Calculated properties

Cu₂NiRh in I4̄m2, #119 by r2SCAN -> lattice constant a 3.663 Å, lattice constant c 7.117 Å